DFT results

Compound  Space group  Functional  Result
cubic VFe$_2$Co  F$\bar{4}$3m  DFT-r2SCAN  saturation magnetic polarisation J$_s$ 1.42 T; spin polarization at E$_F$ 56 %
orthorhombic Cs$_5$TaO$_4$Cl$_2$  Amm2  r2SCAN+rVV10  a-axis hole mass m$_h$,a 3.6 mₑ; hole effective mass along b 25 mₑ; hole effective mass along c 25 mₑ
monoclinic LiSr$_2$Al(CN$_2$)$_4$  C2/c  DFT-r2SCAN  atomic volume 14 Å³/atom
tetragonal CuGaCrSe$_4$  P4$_1$22  DFT-r2SCAN  ΔE$_f$ -0.6 eV atom⁻¹
monoclinic Rb$_3$Ca$_2$PaS$_6$  C2/m  r2SCAN+SOC  valence-band spin splitting Δ$_v$ 0.00 meV; spin-splitting parameter α of the valence band 0.00 eV Å; conduction-band spin splitting Δ$_c$ 0.00 meV; conduction band spin splitting parameter α$_c$ 0.00 eV Å
Hf2Ni3Si4  Cmce  DFT-r2SCAN  L* value 75; a* coordinate in CIELAB color space 1; CIELAB b* 3; C* value in CIELAB color space 3
YMn6Ge6  Immm, No. 71  DFT-r2SCAN  per-atom electron population of the occupied Ge(4p) states 2.9; occupied Ge 4p band center relative to the Fermi level -3.59 eV
rhombohedral ordered Zr$_{0.25}$Ti$_{0.75}$Sb  R3  DFT-r2SCAN  density of states at the Fermi level with spin-orbit coupling 0.51 per eV per atom
hexagonal CaAg$_2$Zn$_3$  P6/mmm  DFT-r2SCAN  unscreened intraband plasma energy 6.73 eV; lowest principal unscreened plasma frequency 6.26 eV; energy of the lowest plasmon mode 9.56 eV; −ε′/ε″ (633 nm) 1.6; percentage of solar radiation absorbed by an opaque slab 22 %; fraction of daylight transmitted by a 10-nm-thick film 40 %
La12Cu5Ga  Immm  DFT-r2SCAN  average Bader charge of La 0.73 e; average Bader charge of Cu -1.39 e; average Bader charge of Ga -1.85 e
tetragonal LiCaWF$_8$  I$\bar{4}$  r2SCAN+U  ΔE$_f$ -3.3 eV atom⁻¹
Cs2PaI2Cl4  I4/mmm  r2SCAN+rVV10  magnitude of m$_s$(Pa) with SOC 0.86 Bohr magnetons; total spin magnetic moment with spin-orbit coupling 0.94 μB per formula unit
orthorhombic Ba$_2$Cu$_2$O$_5$  Pna2$_1$  DFT-r2SCAN  bulk modulus 45 GPa
monoclinic Ni$_2$F$_5$  C2/m  r2SCAN+U  mean Bader atomic volume of nickel 8.3 Å3; mean Bader atomic volume of fluorine 12.6 Å3
triclinic YSbO$_4$  P$\bar{1}$  r2SCAN shifted to the HSE06 gap  photon energy at which the direct absorption coefficient reaches 1 μm⁻¹ 4.59 eV; computed onset–gap separation (E$_{onset}$ − E$_{gap}$) 0.25 eV; photon energy at which the direct absorption coefficient reaches 10 μm⁻¹ 5.33 eV; absorption coefficient at 589 nm from direct transitions 0.00 per μm; η$_{max}$ of an ideal 0.5 μm thick solar cell (direct transitions only) 0.0 %
orthorhombic CaW$_2$O(PO$_4$)$_2$  Pnma  r2SCAN+U  total magnetic moment per atom 0.0 μB per atom
hexagonal Hf$_6$PdBi$_2$  P$\bar{6}$2m  DFT-r2SCAN  shortest Hf–Pd bond length 2.67 Å; shortest Hf–Bi bond length 3.02 Å
rhombohedral ordered CdTe$_{0.8}$S$_{0.2}$  R3m  r2SCAN+rVV10  ratio of bulk modulus to shear modulus 3.27; compressional wave velocity 3.35 km s⁻¹; shear-wave speed c$_s$ 1.56 km s⁻¹; average sound speed v$_{avg}$ 1.76 km s⁻¹; Θ$_D$ 164 K; amorphous limit of the lattice thermal conductivity 0.35 W/(m K)
orthorhombic Ca$_3$PbS$_4$  Pmmm  r2SCAN shifted to the HSE06 gap  photon energy at which the direct absorption coefficient reaches 1 μm⁻¹ 2.86 eV; computed onset–gap separation (E$_{onset}$ − E$_{gap}$) 0.19 eV; photon energy at which the direct absorption coefficient reaches 10 μm⁻¹ 3.01 eV; absorption coefficient at 589 nm from direct transitions 0.00 per μm; η$_{max}$ of an ideal 0.5 μm thick solar cell (direct transitions only) 5.8 %
orthorhombic ordered Sr$_{0.75}$Ca$_{0.25}$Se  Cmmm  r2SCAN+SOC  SO split-off energy 0.40 eV; valence-band spin splitting Δ$_v$ 0.00 meV; spin-splitting parameter α of the valence band 0.00 eV Å; conduction-band spin splitting Δ$_c$ 0.00 meV; conduction band spin splitting parameter α$_c$ 0.00 eV Å
PrZn3P3  P63/mmc  r2SCAN shifted to the HSE06 gap  zero-frequency electronic refractive index 3.43; clamped-ion dielectric permittivity ε(∞) 11.8; index of refraction at 589 nm 4.40; optical birefringence (λ → ∞) 0.085; Δn(589 nm) 0.422; photon energy at which the direct absorption coefficient reaches 1 μm⁻¹ 1.80 eV
SrCaGa4O8  Imm2  r2SCAN+SOC  bandgap (r2SCAN, SOC included) 3.67 eV
tetragonal SrPd$_2$Zn$_9$  I4$_1$/amd  DFT-r2SCAN  shortest Pd–Zn bond length 2.59 Å; shortest Sr–Zn bond length 3.35 Å
monoclinic C$_4$H$_8$BF$_4$LiO  P2$_1$/c  r2SCAN+rVV10  ΔE$_f$ -1.2 eV atom⁻¹